DFT results

rev-vdW-DF2 predicts that ring-C5 adsorbed on Ru(0001) (ring-C5: a ring of bare carbon atoms) has a minimum bond length from adsorbed-species carbon to surface ruthenium of 2.09 Å and a d$_{max}$(C-C) within the adsorbate of 1.51 Å.